formula	symmetry	theory	result
monoclinic ZnHCl	P21/c, monoclinic	r2SCAN+rVV10	in-plane effective electron mass m*e,∥ 0.40 m₀; m*_DOS (electrons) 0.70 m₀; conduction band effective density of states Nc at 300 K 1.5e+19 per cm³; energy offset of the second conduction band from the first 1.06 eV; hole effective mass mh* 2.5 m₀; mh* (∥ layers) 2.1 m₀
monoclinic NaCl5	Cm, monoclinic	r2SCAN+rVV10	in-plane effective electron mass m*e,∥ 1.1 m₀; m*_DOS (electrons) 2.9 m₀; conduction band effective density of states Nc at 300 K 1.2e+20 per cm³; energy offset of the second conduction band from the first 1.09 eV; hole effective mass mh* 1.8 m₀; mh* (∥ layers) 1.5 m₀
triclinic C9H10NO9Sm	P-1, triclinic	r2SCAN+rVV10	in-plane effective electron mass m*e,∥ 28 m₀; m*_DOS (electrons) 10 m₀; conduction band effective density of states Nc at 300 K 8.4e+20 per cm³; energy offset of the second conduction band from the first 0.00 eV; hole density-of-states effective mass 19 m₀; effective density of states in the valence band at 300 K 2.1e+21 per cm³
triclinic Hg2SiF6	P-1, triclinic	r2SCAN+rVV10	in-plane effective electron mass m*e,∥ 1.6 m₀; m*_DOS (electrons) 5.3 m₀; conduction band effective density of states Nc at 300 K 3.1e+20 per cm³; energy offset of the second conduction band from the first 2.72 eV; hole effective mass mh* 2.6 m₀; mh* (∥ layers) 2.7 m₀
V2O3(OH)2	C2/m	r2SCAN+U+rVV10	in-plane effective electron mass m*e,∥ 2.8 m₀; m*_DOS (electrons) 5.8 m₀; conduction band effective density of states Nc at 300 K 3.5e+20 per cm³; splitting between the lowest CB and the next like-spin CB 0.35 eV; separation between the spin-up and spin-down conduction band minima 0.84 eV; hole effective mass mh* 3.6 m₀
triclinic UH12C8O6	P-1, triclinic	r2SCAN+rVV10	in-plane effective electron mass m*e,∥ 31 m₀; m*_DOS (electrons) 33 m₀; conduction band effective density of states Nc at 300 K 4.7e+21 per cm³; energy offset of the second conduction band from the first 0.01 eV; hole effective mass mh* 1.9 m₀; mh* (∥ layers) 1.3 m₀
orthorhombic Nb2SiS10	P21212, orthorhombic	r2SCAN+rVV10	in-plane effective electron mass m*e,∥ 6.7 m₀; m*_DOS (electrons) 8.2 m₀; conduction band effective density of states Nc at 300 K 5.9e+20 per cm³; splitting between the lowest CB and the next like-spin CB 0.01 eV; hole effective mass mh* 5.1 m₀; mh* (∥ layers) 3.9 m₀
monoclinic MgPuCl6	C2/m, monoclinic	r2SCAN+rVV10	in-plane effective electron mass m*e,∥ 12 m₀; m*_DOS (electrons) 11 m₀; conduction band effective density of states Nc at 300 K 8.9e+20 per cm³; splitting between the lowest CB and the next like-spin CB 0.19 eV; separation between the spin-up and spin-down conduction band minima 1.05 eV; hole effective mass mh* 2.3 m₀
orthorhombic ScSBr	Pmmn, orthorhombic	r2SCAN+rVV10	in-plane effective electron mass m*e,∥ 1.4 m₀; m*_DOS (electrons) 4.7 m₀; conduction band effective density of states Nc at 300 K 2.6e+20 per cm³; energy offset of the second conduction band from the first 0.00 eV; hole effective mass mh* 0.71 m₀; mh* (∥ layers) 0.50 m₀
orthorhombic MgMoPoO6	P21212, orthorhombic	r2SCAN+rVV10	in-plane effective electron mass m*e,∥ 1.1 m₀; m*_DOS (electrons) 3.2 m₀; conduction band effective density of states Nc at 300 K 1.4e+20 per cm³; energy offset of the second conduction band from the first 0.00 eV; hole effective mass mh* 3.1 m₀; mh* (∥ layers) 5.6 m₀
Mn(SCN)2	C2/m	r2SCAN+rVV10	in-plane effective electron mass m*e,∥ 1.5 m₀; m*_DOS (electrons) 1.9 m₀; conduction band effective density of states Nc at 300 K 6.8e+19 per cm³; splitting between the lowest CB and the next like-spin CB 0.18 eV; hole effective mass mh* 5.8 m₀; mh* (∥ layers) 4.1 m₀
C8H7CoNO5	P-1	r2SCAN+rVV10	in-plane effective electron mass m*e,∥ 49 m₀; m*_DOS (electrons) 19 m₀; conduction band effective density of states Nc at 300 K 2.1e+21 per cm³; splitting between the lowest CB and the next like-spin CB 0.34 eV; hole density-of-states effective mass 21 m₀; effective density of states in the valence band at 300 K 2.4e+21 per cm³
monoclinic Si2O3(OH)2	C2, monoclinic	r2SCAN+rVV10	in-plane effective electron mass m*e,∥ 0.54 m₀; m*_DOS (electrons) 0.53 m₀; conduction band effective density of states Nc at 300 K 9.8e+18 per cm³; energy offset of the second conduction band from the first 2.62 eV; hole effective mass mh* 8.8 m₀; mh* (∥ layers) 6.2 m₀
monoclinic YGaI4	C2/m, monoclinic	r2SCAN+rVV10	in-plane effective electron mass m*e,∥ 0.70 m₀; m*_DOS (electrons) 4.4 m₀; conduction band effective density of states Nc at 300 K 2.3e+20 per cm³; energy offset of the second conduction band from the first 1.13 eV; hole effective mass mh* 0.56 m₀; mh* (∥ layers) 0.46 m₀
orthorhombic YBr2F	Immm, orthorhombic	r2SCAN+rVV10	in-plane effective electron mass m*e,∥ 0.68 m₀; m*_DOS (electrons) 1.0 m₀; conduction band effective density of states Nc at 300 K 2.7e+19 per cm³; energy offset of the second conduction band from the first 1.50 eV; hole effective mass mh* 2.3 m₀; mh* (∥ layers) 2.0 m₀
orthorhombic CuP2Se	Pbca, orthorhombic	r2SCAN+rVV10	in-plane effective electron mass m*e,∥ 0.61 m₀; m*_DOS (electrons) 1.7 m₀; conduction band effective density of states Nc at 300 K 5.4e+19 per cm³; energy offset of the second conduction band from the first 0.00 eV; hole effective mass mh* 0.80 m₀; mh* (∥ layers) 1.2 m₀